Computed values

wurtzite aluminum nitride, Na interstitial, net charge +1 e by DFT (r2SCAN) => Na–N interatomic distance (3 closest N neighbours) 2.10 Å, spring constant along the Na–N axis for each of the 3 nearest N atoms 6.6 eV/Å², Na–Al interatomic distance (3 closest Al neighbours) 2.20 Å, spring constant along the Na–Al axis for each of the 3 nearest Al atoms 7.8 eV/Å², d(Na–N) for the 4th–6th nearest N atoms 2.29 Å, bond-stretching force constant k between Na and its 4th through 6th closest N atoms 2.1 eV/Å²
wurtzite gallium nitride, Ga-site Na, net charge -2 e by hybrid DFT (HSE06) => Na–N interatomic distance (3 closest N neighbours) 2.17 Å, spring constant along the Na–N axis for each of the 3 nearest N atoms 5.2 eV/Å², 4th shortest Na–N interatomic distance 2.20 Å, k_stretch(Na–N) for the 4th nearest N 4.5 eV/Å²
c-boron nitride, B-site Na, net charge -2 e by hybrid DFT (HSE06) => Na–N interatomic distance (4 closest N neighbours) 1.87 Å, spring constant along the Na–N axis for each of the 4 nearest N atoms 19.7 eV/Å²